First-principles data

the reaction Ir(EtCp)(cod)* → Ir(cyclo[C(CHCH3)CHCHCHCH])(cod)* + H* on Ir(211) precovered with 7.7 NH per nm² (1.82 nm² cell, cod: 1,5-cyclooctadiene) was studied in optB88-vdW//rev-vdW-DF2 (remark: the same calculation in rev-vdW-DF2 missed its lab check on clean surfaces' barriers), where its TS energy vs. gas-phase reactant equals 0.21 eV. Within RPBE//rev-vdW-DF2, CH3OH(ads) → CH2OH(ads) + H(ads) on Mo(110) at a Cl precoverage of 5.3 nm⁻² (simulation cell of 1.12 nm² in the surface plane) (remark: the barrier may be too high, as the path starts above the reactants' lowest state; any barrier to entering the layer is left out) is found to have a TS energy vs. gas-phase reactant of 1.17 eV. Within rev-vdW-DF2, the reaction AlH3(N(CH3)3)* → AlH3* + N(CH3)3* on Rh(111) precovered with 1.3 hfac per nm² (1.57 nm² cell, hfac: hexafluoroacetylacetonate) (remark: this method missed its lab check on clean surfaces' barriers; only an estimate, as no saddle converged) is found to have a TS energy vs. gas-phase reactant of -1.94 eV. Within optB88-vdW//rev-vdW-DF2, the reaction Ru(acac)2(CO)2* → Ru(acac)2(CO)* + CO* on Ru(0001) precovered with 5.0 CH3 per nm² (1.59 nm² cell, acac: acetylacetonate) (remark: the same calculation in rev-vdW-DF2 missed its lab check on clean surfaces' barriers; any barrier to entering the layer is left out) is found to have a TS energy vs. gas-phase reactant of -1.69 eV.